Calculated properties

PBEsol run on Pt3IrAl4 in #146, -2% [0001] uniaxial strain finished: density of states within about 0.2 eV of the Fermi level = 0.431 states/eV per atom, energy relative to the unstrained cell = 3.570 meV/atom, uniaxial stress, positive in tension = -4.042 GPa
PBE run on CaF2-type nickel disilicide finished: density of states within about 0.2 eV of the Fermi level = 0.303 states/eV per atom, mean Fermi velocity = 6.837 10⁵ m/s, shear modulus (Hill average) = 47.97 GPa, Young's modulus (Hill average) = 129.6 GPa, elastic constant C11 = 181.3 GPa, elastic constant C12 = 126.8 GPa
RPBE+SOC run on Mg3GaC in #221 finished: density of states within about 0.2 eV of the Fermi level = 0.333 states/eV per atom
optB88-vdW run on Ta3NbC4 in #139 finished: density of states within about 0.2 eV of the Fermi level = 0.320 states/eV per atom